1. orthorhombic MgZnAl₂GeTe₃ in Pmc2₁, No. 26: a search for surface states (r2SCAN) calculated energy depth to which empty surface states extend into the bandgap 0.00 eV, calculated energy by which filled surface states extend into the bandgap 0.00 eV, calculated energy range of the band gap covered by surface states 0.00 eV
2. monoclinic FeCoH in P2/m, No. 10: r²SCAN formation energy from the elements 0.00 eV atom⁻¹
3. WZnB in Cmcm: r²SCAN atomic volume 11.7 Å3/atom
4. MgZnSi2As4 in I-4: HSE net magnetic moment μ 0.00 μB/atom
5. orthorhombic BaMn₃O₄ in Cccm, No. 66: r²SCAN calculated band-gap energy 0.00 eV
6. tetragonal AgCu₃I₄ in I4̄2m, No. 121: r²SCAN net magnetic moment μ 0.00 μB/atom
7. monoclinic Li₂NbPN₄ in Pc, No. 7: r²SCAN formation energy from the elements -0.99 eV atom⁻¹
8. rhombohedral Rb₂Sr₈Te₉ (0001) surface in R3̄m, No. 166: r2SCAN+rVV10 semilocal ionisation potential IP = E_vac − EV 1.16 eV, semilocal EA -0.73 eV
9. tetragonal Ag₂CdSnPo₄ in I4̄2m, No. 121: r2SCAN+rVV10 net magnetic moment μ 0.00 μB/atom
10. orthorhombic Ni₉Si₂As in Cmmm, No. 65: r²SCAN formation energy from the elements -0.33 eV atom⁻¹
11. Ba2N in R-3m, scheme: MBD-FI, parts: layers: HSE06 without dispersion (on r2SCAN+rVV10's structures) HSE06 interlayer binding energy without van der Waals correction 42.9 meV/Å^2
12. orthorhombic Ba₂InBi₂F (101) surface in P2₁2₁2₁, No. 19: r2SCAN+rVV10 surface energy γ 0.61 J/m^2